{"formula": "tetragonal DyBi2O4Cl", "sg": "P4/mmm", "xc": "DFT (r2SCAN)", "strongest infrared line [cm-1]": 277, "strongest infrared line's intensity [km/mol]": 4155, "total infrared intensity [km/mol]": 6778, "highest polar longitudinal frequency [cm-1]": 551}
{"formula": "CsTmCoS3", "sg": "Cmcm", "xc": "r²SCAN+rVV10 and HSE06", "strongest infrared line [cm-1]": 203, "strongest infrared line's intensity [km/mol]": 453, "total infrared intensity [km/mol]": 1735, "highest polar longitudinal frequency [cm-1]": 353}
{"formula": "BaAgBiS3", "sg": "P21/m", "xc": "r²SCAN+rVV10 and r²SCAN", "strongest infrared line [cm-1]": 118, "strongest infrared line's intensity [km/mol]": 872, "total infrared intensity [km/mol]": 3048, "highest polar longitudinal frequency [cm-1]": 270}
{"formula": "orthorhombic Cs2IrOCl5", "sg": "Cmcm", "xc": "r²SCAN+rVV10 and HSE06", "strongest infrared line [cm-1]": 301, "strongest infrared line's intensity [km/mol]": 188, "total infrared intensity [km/mol]": 800, "highest polar longitudinal frequency [cm-1]": 822}